DFT results

formula & case & functional & distance between the Ir and C atoms of the reacting bond in the first reactant [Å] & Mayer bond index for the Ir-C bond that reacts in the first reactant & Hirshfeld charge of Ir in the first reactant [e] & reacting H-O bond distance in reactant 2 [Å] & MBO of the reacting H–O bond in reactant 2 \\
\hline
gas-phase Ir(1,5-cod)Cp + CH$_3$OH ⟶ Ir(CH$_3$O)(1,5-cod) + CpH & cod: 1,5-cyclooctadiene & ωB97X-D3(BJ) & 2.19 & 1.99 & 0.19 & 0.96 & 0.98 \\